Task: estimate the rev-vdW-DF2//r2SCAN+rVV10 result for the ligand transfer Cl* + Al(CH3)3 → CH3* + AlCl(CH3)2, which hands CH3 to a top Co atom (originally bonded to 5 Cl) on CoCl<sub>2</sub> (10-14) (simulation cell with a 1.49 nm² cross-section parallel to the surface) (remark: r2SCAN+rVV10 missed its lab check on barriers; a higher saddle may lie on the way; a lower path may exist; its electronic state is in doubt).
Answer: reverse activation energy from the adsorbed products 0.91 eV

Task: estimate the DFT (r2SCAN) result for ScN in Fm-3m (in shear on (111) along [11-2], other stresses relaxed) (remark: past the first instability in r2SCAN).
Answer: stored elastic energy under 10.5% shear deformation 64.1 meV/atom, stored elastic energy under 14% shear deformation 113.3 meV/atom, stored elastic energy under 17.5% shear deformation 174.8 meV/atom, stored elastic energy under 21% shear deformation 247.2 meV/atom, stored elastic energy under 24.5% shear deformation 328.5 meV/atom and stored elastic energy under 28% shear deformation 418.1 meV/atom

Q: What does transition-state theory on RPBE//r2SCAN+rVV10 give for the reaction O-Co(iPr-amd)* + H2S → O-Co(SH)* + HiPr-amd (co-reactant's ligand exchange; following O-H* + Co(iPr-amd)2 → O-Co(iPr-amd)* + HiPr-amd; the grafted Co is bonded to one O and one OH of the surface; iPr-amd = N,N'-diisopropylacetamidinato) on alpha-cristobalite SiO<sub>2</sub> (101) surface, single silanol coverage 4.9 /nm² (cell cross-section 1.63 nm² parallel to the surface) (remark: r2SCAN+rVV10 missed its lab check on barriers; the reference surface isn't in its lowest form; the reference surface relaxed to a lower form)?
A: The decadic logarithm of the rate per available site in 1/s, from the gas phase over the barrier, at 1 Torr and 100 °C is -1.9, the decadic logarithm of the rate per available site in 1/s, from the gas phase over the barrier, at 1 Torr and 200 °C is -1.2, the decadic logarithm of the rate per available site in 1/s, from the gas phase over the barrier, at 1 Torr and 300 °C is -0.7 and the decadic logarithm of the rate per available site in 1/s, from the gas phase over the barrier, at 1 Torr and 400 °C is -0.4.

Task: estimate the LAK with a full core hole on r2SCAN geometries result for an O atom (neighbours Ga at 1.82 Å (which has 4 O), Zn at 1.94 Å (4 O), In at 2.08 Å (5 O)) in amorphous In-Ga-Zn oxide (In:Ga:Zn = 2:3:1) (defect-free, quenched sample 8, 1 eV broadening, energy scale calibrated to ZnO's measured peak) (remark: not checked against measurements; a learned potential made the glass).
Answer: O K-edge absorption cross section at the 1st of 4 peaks 0.90 Mb, oxygen K-edge photoabsorption cross section at peak 2 of 4 0.87 Mb, O K-edge absorption cross section at the 3rd of 4 peaks 0.60 Mb and σ<sub>abs</sub> at the 4th of 4 O K-edge maxima 0.43 Mb